Calculated properties

r2SCAN ΔSCF gives a Zn atom (neighbours O at 1.91, 1.97, 1.98 and 2.06 Å; nearest metal Zn at 2.89 Å) in amorphous In-Ga-Zn-O (In:Ga:Zn = 1:1:2) (pristine structure from quench run 7) (remark: not checked against measurements; a learned potential made the glass) a Zn 2p binding energy relative to the average for zinc in the defect-free film of -0.38 eV.
rev-vdW-DF2//r2SCAN+rVV10 predicts that the reaction Al* + 3 F* + 3 Zn(C2H5)2(g) → Al vacancy + Al(C2H5)3(g) + 3 ZnF(C2H5)(g) at a top Al atom (originally bonded to 5 F) on α-AlF3(11-20) (1.39 nm² cell) (remark: r2SCAN+rVV10 missed its lab check on which materials etch) has an energy change of the overall reaction per etched atom of 5.71 eV.
LAK on r2SCAN geometries gives Zn2SnO4 (P4122) with Ga on 3.12% of the Zn sites (7.7×10²⁰ cm⁻³) (periodic array of neutral dopants, site beside 6 O, at the undoped r2SCAN lattice, site symmetry 2, no spin-orbit coupling) (remark: not checked against measurements; another form is close in energy, and other methods may prefer it) a Fermi level relative to the conduction band minimum of the undoped host at the same electron concentration with a jellium background of 0.947 eV.
DFT (r2SCAN) predicts that AlSb [F-43m] (in tension along [111], other stresses relaxed) has a minimum eigenvalue of the acoustic tensor at 15% tensile strain of 14.8 GPa.
HSE06-D3(BJ)//r2SCAN+rVV10 gives the etch step HF(g) → F (on 1 La) + H (on 1 O) (HF splitting its H-F bond, starting over La and O) on clean hexagonal La2O3(0001) (computational cell spanning 1.20 nm² in the surface plane) (remark: not checked against measurements; other bonds change too) a lowest-energy-product ΔE for the same dissociation, from separated reactants, bonding may differ from the equation of -1.56 eV.
DFT (r2SCAN) predicts that a Zn atom (bonded to 4 O; to 5 O without the defect; 2.37 Å from the defect) at an O vacancy (charge +2; the missing O was bonded to 1 In and 3 Zn; nearest metals Zn at 2.4 Å, Zn at 2.5 Å, Zn at 2.7 Å, Zn at 3.1 Å and In at 3.1 Å) in amorphous In-Zn mixed oxide with a molar In-to-Zn ratio of 1:5 (remark: such values missed their lab check; a learned potential made the glass; includes a lasting rearrangement of the glass) has an electric quadrupole interaction constant C_Q(⁶⁷Zn) of 20.2 MHz and an EFG asymmetry parameter η of 0.86.
HSE06 ΔSCF on r2SCAN+rVV10 geometries predicts that a C atom (in C2H5; bonded to 2 H and C, and to Ga of the surface) of reacted ZnEt2 (split into C2H5Zn (on Ga and O) and C2H5 (on Ga)) on bare β-Ga2O3(010) (coverage 0.73 per nm²) (remark: not checked against measurements; the surface is metastable, as it has a lower form; other products may be lower) has a C 1s binding energy shift referenced to C bonded to 2 H, C and Zn in gaseous diethylzinc of 0.02 eV.
HISS gives C on Hf's site near the interface of amorphous HfO2 on amorphous SiO2 (0.1 Å into the amorphous SiO2 from interface 2, at a site bonded to 7 O) (remark: one site in one model; includes a wider rearrangement of the stack; involves a charge at which the stack's own anions bond to each other; not converged with the cell's size; its depth differs with its charge; the same calculation in HSE06 missed its lab check) a thermodynamic charge-state transition energy (+2/0) measured from the valence band top of amorphous HfO2 of 1.64 eV.
ωB97X-D3(BJ) gives gaseous Te(NH2)(NEt2)⁻ (doublet, anion of: amido(diethylamido)tellurium) a ZPVE of 4.398 eV.
r2SCAN-D4/SMD//B3LYP-D4 gives the aqueous cleavage of the Ti-N bond of Ti(OH)3-NHTi(OH)3 (a cluster model of the oxidised surface of a nitride of Ti) by H2PO4⁻ (3 further explicit waters, etchant at 1 mol/L, a path on which the metal first binds the new group) (remark: this method missed its lab check; includes the metal's uptake of water; the metal may hold too few waters; forms with a further bridge, which can be much lower, were left out) a G(reactant complex) − G(separated reactants) at 25 °C of -37.6 kJ/mol, a ΔG‡(TS1) vs. separated reactants (Ti–O formation, 25 °C) of -20.3 kJ/mol, a G(first intermediate) − G(separated reactants) at 25 °C (intermediate with the bond intact and a new non-water group on the metal) of -80.0 kJ/mol, a ΔG‡(TS2) with respect to the separated reactants for Ti–O bond formation at 25 °C of -49.8 kJ/mol, a ΔG(IM2) relative to isolated reactants (bond unbroken, new metal-bound group other than H₂O, T = 25 °C) of -72.1 kJ/mol and a free energy of the third transition state (Ti-N bond breaking) with respect to the isolated reactants at 25 °C of -51.7 kJ/mol.
binary-encounter-Bethe (BEB) theory on G0W0 levels//ωB97X-D3(BJ) predicts that gaseous AlHBr (name: bromohydridoaluminium) (remark: this method missed its lab check) has a peak total electron-impact ionisation cross-section of 8.44 Å².
r2SCAN ΔSCF predicts that carbon on the oxygen site adjacent to chlorine on the oxygen site (C(O)–Cl(O)) in monoclinic ZrO2 [P2_1/c] (charge +3, on the O site with 3 Zr at 2.05 to 2.16 Å, atom: C with 2 O at 1.44 to 1.53 Å and 5 Zr at 2.44 to 2.83 Å, part of the defect) (remark: such values missed their lab check) has an initial-state contribution to the C 1s core-level shift relative to interstitial C in charge state +4 of -4.72 eV.
DD-PBE0 on HSE06 geometries predicts that fluorine on the oxygen site adjacent to scandium on the magnesium site (F(O)–Sc(Mg)) in cubic MgO [Fm-3m] (charge 0, spin 1, about Cs symmetry, nucleus: Mg with 5 O at 2.03 to 2.14 Å, 2.93 Å from the atom with the most spin, mean of 2 alike) (remark: the ground state is unsure) has a ²⁵Mg quadrupolar coupling constant CQ of -3.63 MHz and a net unpaired spin inside the atomic Voronoi polyhedron of 0.189 electrons.
hybrid DFT (HSE06) gives O vacancy close to the Ge(001)/SiO2 interface (interface 2, depth 1.7 Å into a-SiO2, 2 silicon neighbors) (remark: one site in one model; shallow levels aren't counted) a single stable charge state over the full range of EF in the Ge gap of 0.00 e.
r2SCAN with semicore states gives an O atom (bonded to 3 In and 1 Zn at 1.98 to 2.45 Å) in amorphous In-Zn oxide (In:Zn = 1:1) (defect-free, quenched sample 5) (remark: such values missed their lab check; a learned potential made the glass; the sign means little, as η is near 1) a ¹⁷O QCC (C_Q) of -2.14 MHz.
DFT (r2SCAN) gives one Cl atom captured by the Ru monovacancy in cubic TiRu [Pm-3m] (4 Ti and 1 Ru around the chlorine atom) a minimum Cl-Ti distance of 2.35 Å, a minimum Cl-Ru distance of 2.38 Å and a distance from Cl to the nearest ideal Ru lattice site (vacant) of 0.84 Å.
r2SCAN + transition-state theory gives H_i in low-density a-InGaZnO4 (ρ = 5.53 g/cm³) (model 4 (168 atoms/cell)) (remark: a learned potential made the glass; not checked against measurements) a ratio of proton to deuteron diffusivity at 100 °C of 1.2 and a ratio of proton to deuteron diffusivity at 200 °C of 1.4.
RPBE//r2SCAN+rVV10 gives the reaction N2H4(g) + CH3* → N2H3* + CH4(g) (exchange with a surface group; the molecule's H atom bonds to the surface group's C atom, and the rest of the molecule stays on the surface) at a surface In atom on InN(0001) with H background coverage around the reaction site (θ(H) = 3/4, H adsorbed on a neighbouring In atom, in-plane cell area 1.30 nm²) (remark: not checked against measurements) an Ea from the adsorbed state of 1.37 eV, an apparent activation energy (TS relative to the separated reactants) of 0.55 eV and a barrier for the back reaction of the adsorbed products of 0.59 eV.
binary-encounter-Bethe (BEB) theory on G0W0 levels//ωB97X-D3(BJ) predicts that gaseous CFI3 (name: fluorotriiodomethane) (remark: not checked against measurements) has a total electron ionization cross section at 10 eV of 0.181 Å², a total electron ionization cross section at 12 eV of 2.05 Å², a total electron ionization cross section at 15 eV of 5.35 Å², a total electron ionization cross section at 20 eV of 9.73 Å², a total electron ionization cross section at 30 eV of 15.1 Å² and a total electron ionization cross section at 50 eV of 18.4 Å².
HSE06 on r2SCAN+rVV10 geometries gives monolayer PtS2 on a polar monolayer of CuBiP2S6 (√3×√3 on 1×1 cells, rotated by 30°, the polar layer strained to fit, the polar layer's dipole towards PtS2, which lies on its side with the Cu) (remark: not checked against measurements) a valence band maximum relative to the vacuum above (at 0.47 of the way from Γ to M in the supercell's folded zone) of -6.352 eV, a proportion of the valence-band-edge state localised in layer 1 from the bottom of 88 %, a proportion of the valence-band-edge state localised in layer 2 from the bottom of 12 %, a conduction band minimum relative to the vacuum above (at 0.72 of the way from Γ to K in the supercell's folded zone) of -4.354 eV, a layer 1 character of the conduction-band minimum (bottom layer = 1) of 3 % and a layer 2 character of the conduction-band minimum (bottom layer = 1) of 97 %.
rev-vdW-DF2 predicts that inward diffusion of P at the Al/Sc-terminated Al3Sc(111) surface (1.1 P atoms/nm², from its most stable site up to 2.15 Å deep to that 2.15 to 4.3 Å deep) (remark: not checked against measurements; a host atom moved far off its site; metastable, as a structure with a displaced host atom lies over 1 eV lower; the saddle leads to a state with a displaced host atom; not the effective barrier, as the route passes a lower minimum that would trap the atom) has an ETS − EIS without zero-point energy of 1.10 eV.
DFT (r2SCAN) predicts that germanium on a lattice site adjacent to tellurium on a lattice site (Ge(Si)–Te(Si)) in c-Si (μ_tot(q = +2) = 0 μB, μ_tot(q = +1) = 1 μB) (remark: this method missed its lab check) has a double donor level (+/2+) above Ev of 0.41 eV and a double donor level (+/2+) below Ec of 0.36 eV.
hybrid DFT (HSE06) gives a threefold-coordinated Si defect (bonded to three Si) to which H is added, near the interface of HfSiO4 on (001)-oriented Si (distance from interface 1 0.7 Å, within Si, upper (001) face adjoining HfSiO4) (remark: one site in one model; a lower structure may be missing; this method missed its lab check) a passivation reaction energy ΔEr (products minus reactants, H2 molecules as the atom reservoir, EF at mid-gap of Si) of -1.15 eV.
DD-r2SCAN predicts that aluminum on the silicon site adjacent to carbon on the silicon site (Al(Si)–C(Si)) in β-Si3N4 (μ_tot(q = +1) = 2 μB, μ_tot(q = 0) = 1 μB) (remark: the same atoms are lower as another defect) has a mass-weighted atomic displacement between the relaxed +1 and 0 charge states of 1.59 amu^½ Å and a maximum atomic displacement between charge states +1 and 0 of 0.31 Å.